Compound & System & Method & Remark & Minimum Pt-Rh distance from the solute [Å] & Minimum Pt-O distance from the solute [Å] & Minimum Pt-Si distance from the solute [Å] & Bader charge on the Pt solute atom [e] & Voronoi atomic volume of segregated Pt [Å³] \\
\hline
Pt at the coincidence interface of Rh(111) with O-terminated α-quartz SiO2(0001) & most stable site, one solute atom per 0.81 nm², matched at 13:4 surface cells, rotated by 13.9°, SiO2 strained by -1.5% and -1.5% & r2SCAN meta-GGA & an idealized interface, with no sites tried inside the SiO2 & 2.66 & 3.04 & 3.43 & -0.22 & 16.3 \\